tetragonal NbSn₂ intermetallic (I4/mmm, tetragonal), (0 0 1) surface plane, 13.9 Å film
functional: GGA-PBEsol
DOS within ~0.2 eV of EF: 0.534 states/eV per atom

cubic BaFeO3 (Pm-3m), Cl substituting for O, 1 in 24
functional: DFT-LDA
DOS within ~0.4 eV of EF: 0.314 states/eV per atom
spin polarisation in the vicinity of the Fermi level: -35.85 %

trigonal Ge₆SSeTe₄ (P3m1, trigonal), P dopant on a S site, 1 in 4
functional: HSE
calculated widest band gap in the vicinity of the Fermi level: 0.415 eV
calculated gap between the highest occupied and lowest unoccupied levels: 0.000 eV

monoclinic Hf₃CoSi₃ (hafnium cobalt silicide) (C2/m, monoclinic), As dopant on a Si site (next to 3 Co, 5 Hf and 1 Si), 1 in 18
functional: HSE
DOS within ~0.4 eV of EF: 0.350 states/eV per atom